Calculated properties

We ran RPBE on an ordered alloy formed by replacing 1 out of every 16 Ge atoms with B in germanium (Ge) in Fd-3m, no. 227 (neutral Ge15B cell of symmetry F-43m, in shear on (111) along [11-2], other stresses relaxed) and found that its τ_true at shear strain γ = 21% is 5.23 GPa, its τ_true at shear strain γ = 24.5% is 5.42 GPa, its τ_true at shear strain γ = 28% is 5.33 GPa and its τ_true at shear strain γ = 31.5% is 5.14 GPa.
When pentatungsten trisilicide (W5Si3) in I4/mcm, no. 140 (W5Si3-type structure, in shear on (010) along [001], other stresses relaxed) is calculated with RPBE, the τ_true at shear strain γ = 21% is 15.9 GPa, the τ_true at shear strain γ = 22.8% is 15.9 GPa, the τ_true at shear strain γ = 24.5% is 15.9 GPa, the τ_true at shear strain γ = 28% is 15.6 GPa and the τ_true at shear strain γ = 31.5% is 15.4 GPa.
When Ag3Sn in Pmmn, no. 59 (D0a structure, axes b < c < a, in shear on (010) along [100], other stresses relaxed) is calculated with GGA-PBEsol, the τ_true at shear strain γ = 1.4% is 0.47 GPa, the τ_true at shear strain γ = 3.5% is 1.16 GPa, the τ_true at shear strain γ = 7% is 2.19 GPa, the τ_true at shear strain γ = 8.8% is 2.53 GPa, the τ_true at shear strain γ = 9.6% is 2.66 GPa and the τ_true at shear strain γ = 10.5% is 2.72 GPa.
We ran RPBE on gold (Au) in Fm-3m, no. 225 (in shear on (111) along [1-10], other stresses relaxed) (remark: so low a stress is rough, and there may be a later peak) and found that its τ_true at shear strain γ = 10.5% is 0.58 GPa, its τ_true at shear strain γ = 14% is 0.47 GPa and its τ_true at shear strain γ = 17.5% is 0.35 GPa.
When titanium dioxide (TiO2) in P4_2/mnm, no. 136 (rutile-type structure, in shear on (010) along [001], other stresses relaxed) is calculated with GGA-PBEsol (remark: past the first instability in r2SCAN), the τ_true at shear strain γ = 3.5% is 4.18 GPa, the τ_true at shear strain γ = 7% is 8.28 GPa, the τ_true at shear strain γ = 10.5% is 12.2 GPa, the τ_true at shear strain γ = 14% is 15.9 GPa, the τ_true at shear strain γ = 17.5% is 19.3 GPa and the τ_true at shear strain γ = 21% is 22.2 GPa.
We ran GGA-PBEsol on cerium dioxide (CeO2) in Fm-3m, no. 225 (fluorite-type structure, in shear on (001) along [100], other stresses relaxed) (remark: past the first instability in r2SCAN) and found that its τ_true at shear strain γ = 28% is 14.9 GPa, its τ_true at shear strain γ = 31.5% is 16.0 GPa, its τ_true at shear strain γ = 35% is 16.7 GPa, its τ_true at shear strain γ = 38.5% is 17.2 GPa, its τ_true at shear strain γ = 42% is 17.3 GPa and its τ_true at shear strain γ = 45.5% is 17.0 GPa.
We ran r²SCAN on scandium nitride (ScN) in Fm-3m, no. 225 (in shear on (110) along [1-10], other stresses relaxed) and found that its τ_true at shear strain γ = 1.4% is 2.13 GPa and its τ_true at shear strain γ = 3.5% is 5.26 GPa.
We ran r²SCAN on zinc oxide (ZnO) in P6_3mc, no. 186 (wurtzite structure, under a constant hydrostatic pressure of 8 GPa, in shear on (0001) along [1-100], other stresses relaxed, stress and strain counted from the hydrostatic state) and found that its τ_true at shear strain γ = 1.4% is 0.45 GPa, its τ_true at shear strain γ = 3.5% is 1.12 GPa, its τ_true at shear strain γ = 7% is 2.18 GPa, its τ_true at shear strain γ = 10.5% is 3.17 GPa, its τ_true at shear strain γ = 14% is 4.01 GPa and its τ_true at shear strain γ = 17.5% is 4.72 GPa.
When AuSn in P6_3/mmc, no. 194 (NiAs-type structure, in shear on (0001) along [1-100], other stresses relaxed) is calculated with GGA-PBEsol, the τ_true at shear strain γ = 1.4% is 0.43 GPa, the τ_true at shear strain γ = 3.5% is 1.04 GPa, the τ_true at shear strain γ = 7% is 1.94 GPa, the τ_true at shear strain γ = 10.5% is 2.83 GPa, the τ_true at shear strain γ = 12.2% is 3.18 GPa and the τ_true at shear strain γ = 14% is 3.37 GPa.
When GaN in F-43m (in shear on (111) along [11-2], other stresses relaxed) is calculated with GGA-PBEsol, the τ_true at shear strain γ = 1.4% is 1.04 GPa, the τ_true at shear strain γ = 3.5% is 2.49 GPa, the τ_true at shear strain γ = 7% is 4.64 GPa, the τ_true at shear strain γ = 10.5% is 6.44 GPa, the τ_true at shear strain γ = 14% is 7.95 GPa and the τ_true at shear strain γ = 17.5% is 9.23 GPa.
We ran r²SCAN on copper iodide (CuI) in F-43m, no. 216 (in shear on (111) along [1-10], other stresses relaxed) and found that its τ_true at shear strain γ = 21% is 2.05 GPa, its τ_true at shear strain γ = 24.5% is 2.25 GPa, its τ_true at shear strain γ = 28% is 2.40 GPa, its τ_true at shear strain γ = 31.5% is 2.52 GPa, its τ_true at shear strain γ = 35% is 2.61 GPa and its τ_true at shear strain γ = 38.5% is 2.65 GPa.
When cobalt disilicide (CoSi2) in Fm-3m, no. 225 (fluorite-type structure, in shear on (111) along [1-10], other stresses relaxed) is calculated with GGA-PBEsol, the τ_true at shear strain γ = 1.4% is 0.84 GPa, the τ_true at shear strain γ = 3.5% is 2.08 GPa, the τ_true at shear strain γ = 7% is 4.01 GPa and the τ_true at shear strain γ = 10.5% is 5.61 GPa.